formula; symmetry; method; result
AgHg₂AsI₂; I4̄2d, No. 122; r²SCAN+D4; "mass density 7.04 g/cm³; energy relative to the most stable decomposition products 18 meV per atom"
ordered Sr₀.₅Ca₀.₅O; P6₃/mmc, No. 194; r2SCAN; "mass density 4.34 g/cm³; energy relative to the most stable decomposition products 58 meV per atom; energy of cohesion 5.42 eV atom⁻¹"